DFT results

[PBEsol ΔSCF on r²SCAN+rVV10 geometries] H–Si(110) (one Si–H bond per top-layer atom), surface Si atom (bonded to 3 Si, and to O of the adsorbate; level with the adsorbate-free surface's top heavy atom) beside reacted HCOOH (turned into CH3O2 (with H from the slab, on Si)), surface coverage 0.80 nm⁻² (remark: other products may be lower): Si 2p3/2 BE (vs. E_vac of the adsorbate-free surface, one-point calibration to experiment) = 104.76 eV, E_B(Si 2p3/2) − E_B(substrate Si 2p3/2) = 0.73 eV
[PBEsol on HSE06 geometries] c-In2O3, missing indium atom complexed with a hafnium dopant on an indium site, charge -1, spin 1/2, on the In site with 6 O at a mean 2.18 Å and the In site with 6 O at a mean 2.19 Å, about C1 symmetry, nucleus: In with 6 O at 2.12 to 2.22 Å, 2.16 Å from the atom with the most spin (remark: this charge is never the stable one): indium-115 quadrupole coupling constant eQV_zz/h = -97.6 MHz, atomic spin population (Voronoi partitioning) = -0.005 electrons